Computed values

MoRu6Al5 (Cmmm) by r2SCAN -> reflectivity (450 nm) 53 %, reflectivity (550 nm) 50 %, reflectivity (633 nm) 47 %, reflectivity (650 nm) 46 %
HfNbSi₂ (hafnium niobium silicide) (Pmc2₁, orthorhombic) by r2SCAN -> reflectivity (450 nm) 47 %, reflectivity (550 nm) 49 %, reflectivity (633 nm) 54 %, reflectivity (650 nm) 55 %